First-principles data

## AgTaSiO5 (space group C2/c)
HSE results
mean atomic volume: 12.7 Å³/atom

## tetragonal ZnIn2SiP4 (space group I-42m, no. 121), (102) facet
r2SCAN+rVV10 results
ionization potential (IP): 5.58 eV

## cubic K3MoF6 (potassium molybdenum fluoride) (space group Ia-3, no. 206)
r²SCAN results
ρ_calc: 2.90 g/cm3
decomposition energy ΔEd (compound minus competing phases): 39 meV/atom
E_coh: 4.23 eV atom⁻¹
lab value: K3MoF6 ((NH4)3FeF6 type, Fm-3m): density 3.23 g/cm³

## cubic Ti-Co-Zn compound TiCoZn2 (space group F-43m, no. 216)
r²SCAN results
net spin moment: 0.00 μB/atom